DFT results

compound & symmetry & case & theory & AMSET input longitudinal modulus [GPa] \\
\hline
tetragonal AlAs$_{12}$Ga$_3$In$_8$ & I$\bar{4}$ & temperature: 300, bands: hse06, carriers: electrons, doping: 19 & strained cells' stresses (r2SCAN) & 107 \\
B1 CaSe & - & temperature: 300, carriers: holes, doping: 19 & strained cells' stresses (r2SCAN+rVV10) & 104 \\
tetragonal ordered In$_{0.5}$Ga$_{0.5}$N & P$\bar{4}$m2 & temperature: 300, carriers: electrons, doping: 19 & r²SCAN & 266 \\